formula	space group	case	method	remark	result
cubic AlRu	Pm-3m	Mg_Al	r²SCAN	-	ΔV_rel, 216-site supercell 3.0 Å^3; distance from the point-defect atom to the closest ruthenium atom 2.63 Å; Bader charge of the Mg defect atom 1.60 e
the reaction SiClN(C(CH3)(NCH3))(CH3)* → SiN(C(CH3)(NCH3))(CH3)* + Cl* on Si-terminated MnP-type RhSi(011) (axes b < a < c)	-	-	harmonic transition-state theory on r²SCAN+rVV10//rev-vdW-DF2	the same calculation in rev-vdW-DF2 missed its lab check on barriers; the saddle has no imaginary mode on a rigid slab	log10 k_f(200 °C) in s⁻¹ 8.9; log10 k_f(300 °C) in s⁻¹ 9.5; log10 k_f(400 °C) in s⁻¹ 9.9; log10 of the reverse reaction rate per site in s⁻¹ at unit coverages and 300 °C 9.0
CH3NH* dissociation to CH2NH* + H* on Ni-terminated δ-Ni2Si(100) (cell axes ordered b < a < c)	-	-	harmonic transition-state theory on optB88-vdW//rev-vdW-DF2	the same calculation in rev-vdW-DF2 missed its lab check on barriers	log10 k_f(200 °C) in s⁻¹ 3.1; log10 k_f(300 °C) in s⁻¹ 4.8; log10 k_f(400 °C) in s⁻¹ 6.0; log10 of the reverse reaction rate per site in s⁻¹ at unit coverages and 300 °C 9.2
bare a-InGaZnO4 surface	-	In atom (bonded to 3 C, and to O of the surface) of intact adsorbed InEt3, coverage 0.86 per nm²	r²SCAN ΔSCF on r²SCAN+rVV10 geometries	its lab check passed, but had no case like this; one small patch, and a learned potential made the glass; its calibration, in a metal, may not carry over; at best metastable, as a reacted form is lower	BE(In 3d5/2) relative to E_vac of the surface prior to adsorption (single-line experimental calibration) 449.53 eV
gaseous MnCp2⁺	-	cation of: bis(cyclopentadienyl)manganese	ωB97M-V//ωB97X-D3(BJ)	-	ground-state multiplicity 3
α-cristobalite SiO2(101) surface with 4.9 single silanol groups per nm²	-	C atom (in C2H6Al; bonded to 3 H and Al; one of 2 alike) of the adsorbed product of the step O-SiMe3* + AlMe3 → O-AlMe2* + SiMe4 (earlier: SiMe3(NMe2) binds at O-H and loses NMe2 as HNMe2), coverage 0.61 per nm²	r²SCAN+rVV10	the product may have lower forms	shortest C–H bond 1.09 Å; C-H bond length (max) 1.10 Å; bonded C–Al distance 1.96 Å; Δz above the uppermost heavy atom of the adsorbate-free surface 1.9 Å
monoclinic ZrO2 (P21/c) alloyed with Ba and Nb at 3.12% and 6.25% of the metal sites, respectively	-	stress-free, one quasi-random Zr29Nb2BaO64 cell	r²SCAN	not checked against measurements	shortest edge length of the pseudo-cubic unit cell 5.166 Å; intermediate edge length of the pseudocubic cell 5.242 Å; length of the longest pseudocubic cell edge 5.327 Å
ClF3 adsorbed on hydroxylated monoclinic ZrO2(-111), with 4.5 bridging OH per nm²	-	coverage 0.75 per nm², intact	rev-vdW-DF2//r²SCAN+rVV10	not checked against measurements; at best metastable, as a reacted form is lower in r2SCAN+rVV10	binding energy to the surface (negative if bound) -1.57 eV
amorphous Si3N4 with 4.3 NH2 and 4.3 NH per nm²	-	reaction [C5HF6O2]* + Hf(NMe2)4 → NMe2* + [C5HF6O2]Hf(NMe2)3 (Hf(NMe2)4 = tetrakis(dimethylamido)hafnium) at a full inhibitor layer of hexafluoroacetylacetone (enol) (bound by Hhfac + NH2* → C5HO2F6* + NH3; 1.7 per nm²), 1.16 nm² cell	optB88-vdW//r²SCAN+rVV10	not checked against measurements; its edge-sharing tetrahedra may be unusually reactive; one patch of a glass that a learned potential made; the slab has a lower form	transition-state energy referenced to the reactants at infinite separation 1.11 eV; ΔE‡ (from the adsorbed state) 2.10 eV; reaction energy to the adsorbed products, relative to the separated reactants -2.25 eV; reaction energy from the separated reactants to the separated products -0.78 eV
aqueous conversion of [In(HPO4)(H2O)5]⁺ (octahedral, singlet, ligand bound by 1 phosphoryl O, protonated at phosphoryl O) to [In(HPO4)(H2O)4]⁺ (octahedral, singlet, ligand bound by 2 phosphoryl O, protonated at phosphoryl O)	-	balanced by liquid water; ligand, in any protonation state: phosphate	PBE0-D3(BJ)/SMD//B3LYP-D4 with no outer waters	not checked against measurements	ΔG° at 25 °C 16.8 kJ/mol
gas-phase dissociative ionization e⁻ + Ru(CO)3(NMe3) → Ru(CO)3 + NMe3⁺ + 2 e⁻	-	-	r²SCAN-D4//ωB97X-D3(BJ)	not checked against measurements	minimum energy thermochemically required for the reaction at 0 K 9.11 eV
gas-phase dissociative electron attachment e⁻ + PCl2(NHMe) → PCl2⁻ + NHMe	-	-	CCSD(T)//ωB97X-D3(BJ)	not checked against measurements	minimum energy thermochemically required for the reaction at 0 K 1.71 eV